First-principles data

## O2 on Pd(111), bare
PET-MAD (a learned potential) results
O2 dissociation barrier: 0.00 eV
O2 dissociative adsorption energy: -4.36 eV

## O₂ on W(110) precovered with 3/4 ML O
BEEF-vdW (Quantum ESPRESSO) results
O2 dissociation barrier: 0.00 eV
O2 dissociative adsorption energy: -7.02 eV

## O2 on Rh(111) at -2% strain, with oxygen at 1/2 ML
HSE06 (our DFT code) results
O2 dissociation barrier: 1.2 eV
O2 dissociative adsorption energy: -1.09 eV
work function before O2 arrives: 6.64 eV

## O₂ on the titanium (0001) surface at an oxygen coverage of 3/8 monolayer (oxygen placed away from the pair)
PET-MAD (a learned potential) results
O2 dissociation barrier: 0.00 eV
O2 dissociative adsorption energy: -13.8 eV